## bare (111)-oriented iridium surface, Cl atom (bonded to Mo) of intact adsorbed MoCl5, coverage 0.98 per nm²
r2SCAN on r2SCAN+rVV10 geometries results
remark: may be in another magnetic state; a charge-transfer final state, so the main line may lie higher
Bader charge on Cl in the core-hole state, including the charge of the hole: 0.04 e
adsorbate Bader electron gain in the core-hole state (overstates charge transfer): 0.90

## a-SiO2 with OH coverage of 4.1 nm⁻², Cl atom (bonded to Ta; Cl-Ta 2.33 Å; one of 4 alike) of intact adsorbed TaCl5, coverage 0.69 per nm²
r2SCAN on r2SCAN+rVV10 geometries results
remark: one small patch, and a learned potential made the glass; the surface is metastable, as it has a lower form
ground-state Bader charge of Cl: -0.54 e
Bader charge on Cl in the core-hole state, including the charge of the hole: 0.09 e
adsorbate Bader electron gain in the core-hole state (overstates charge transfer): 0.07
peak-to-peak variation of the initial-state chlorine 2p3/2 shift among like atoms: 0.20 eV